Sc6Co3NiZn2 (space group I4mm); HISS (remark: doubtful); Sc3Co2Zn–Sc3Ni2Zn mixing energy (P4/mmm endmembers as reference): -26.62 meV atom⁻¹